C22H24CoN4O8 (P-1) | r2SCAN+rVV10 | second-order elastic constant C44 19.3 GPa | second-order elastic constant C55 4.3 GPa | second-order elastic constant C66 4.0 GPa | second-order elastic constant C14 2.6 GPa | second-order elastic constant C15 -1.4 GPa | second-order elastic constant C16 -3.0 GPa
inverse spinel nickel cobaltite (Imma) | r2SCAN+U | second-order elastic constant C44 85.6 GPa | second-order elastic constant C55 108 GPa | second-order elastic constant C66 55.0 GPa
Hf1 Mg1 Zn1 (P4/nmm) | r2SCAN meta-GGA | second-order elastic constant C11 118 GPa | second-order elastic constant C12 40.5 GPa | second-order elastic constant C13 59.7 GPa | second-order elastic constant C33 95.4 GPa | second-order elastic constant C44 74.5 GPa | second-order elastic constant C66 54.9 GPa
Nb3 S4 (C2/m) | r2SCAN meta-GGA | second-order elastic constant C44 67.9 GPa | second-order elastic constant C55 75.7 GPa | second-order elastic constant C66 64.2 GPa | second-order elastic constant C15 -5.8 GPa | second-order elastic constant C25 15.0 GPa | second-order elastic constant C35 23.0 GPa
terbium tritelluride (Cmcm) | r2SCAN+rVV10 | second-order elastic constant C11 106 GPa | second-order elastic constant C12 12.5 GPa | second-order elastic constant C13 70.7 GPa | second-order elastic constant C22 60.0 GPa | second-order elastic constant C23 11.8 GPa | second-order elastic constant C33 108 GPa
Ir1 Pd1 Zr2 (Amm2) | r2SCAN meta-GGA | second-order elastic constant C11 256 GPa | second-order elastic constant C12 163 GPa | second-order elastic constant C13 150 GPa | second-order elastic constant C22 168 GPa | second-order elastic constant C23 128 GPa | second-order elastic constant C33 259 GPa
Ti2NiB2 (Cmmm) | r2SCAN meta-GGA | second-order elastic constant C44 146 GPa | second-order elastic constant C55 217 GPa | second-order elastic constant C66 119 GPa
Ca1 P1 Pd1 (I41md) | r2SCAN meta-GGA | second-order elastic constant C11 131 GPa | second-order elastic constant C12 52.5 GPa | second-order elastic constant C13 76.9 GPa | second-order elastic constant C33 179 GPa | second-order elastic constant C44 35.0 GPa | second-order elastic constant C66 35.1 GPa
C26H22N4O2 (P-1) | r2SCAN+rVV10 | second-order elastic constant C24 -1.3 GPa | second-order elastic constant C25 1.7 GPa | second-order elastic constant C26 -2.7 GPa | second-order elastic constant C34 0.1 GPa | second-order elastic constant C35 0.3 GPa | second-order elastic constant C36 -0.1 GPa
Co1 Pt1 Rh6 (C2/m) | r2SCAN meta-GGA | second-order elastic constant C46 1.7 GPa
Ca1 F6 Fe1 (P-1) | r2SCAN+U | second-order elastic constant C11 31.9 GPa | second-order elastic constant C12 -0.7 GPa | second-order elastic constant C13 15.9 GPa | second-order elastic constant C22 39.5 GPa | second-order elastic constant C23 20.9 GPa | second-order elastic constant C33 54.7 GPa
Nb9 O25 P1 (C2) | r2SCAN meta-GGA | second-order elastic constant C11 319 GPa | second-order elastic constant C12 117 GPa | second-order elastic constant C13 55.1 GPa | second-order elastic constant C22 315 GPa | second-order elastic constant C23 116 GPa | second-order elastic constant C33 317 GPa